Simulation summary

Q: What does r2SCAN+rVV10 give for MoS2 (2H polytype, P63/mmc) containing 3.7×10²⁰ Ti atoms per cm³ on 2% of its Mo lattice sites (regular array of neutral impurities in a bulk layered crystal clamped at its undoped r2SCAN+rVV10 lattice) (remark: not checked against measurements)?
A: The average linear lattice expansion if the cell were free to relax is -0.077 %, the relative change in lattice parameter c on relaxing the cell is -0.649 %, the linear strain transverse to c on releasing the cell constraint is 0.210 %, the linear lattice strain per unit dopant concentration is -2.08 Å^3 and the computed lattice-strain contribution to the doping-induced band gap change is -0.039 eV.

Task: estimate the DFT (r2SCAN) result for Sb-doped InP (F-43m, 6.1×10²⁰ cm⁻³, 3.12% of P sites substituted) (periodic impurities in the neutral charge state, lattice vectors from r2SCAN+rVV10 before doping) (remark: not checked against measurements).
Answer: average linear lattice expansion if the cell were free to relax 0.329 %, linear lattice strain per unit dopant concentration 5.37 Å^3 and computed lattice-strain contribution to the doping-induced band gap change -0.058 eV

Q: What does DFT (r2SCAN) give for Hg-doped GaN (P63mc, 6.25% of Ga sites substituted, 2.7×10²¹ cm⁻³) (periodically repeated neutral dopants, lattice constants fixed at the undoped r2SCAN values) (remark: not checked against measurements)?
A: The average linear lattice expansion if the cell were free to relax is 0.895 %, the relative change in lattice parameter c on relaxing the cell is 1.451 %, the linear strain transverse to c on releasing the cell constraint is 0.618 %, the linear lattice strain per unit dopant concentration is 3.26 Å^3 and the computed lattice-strain contribution to the doping-induced band gap change is -0.208 eV.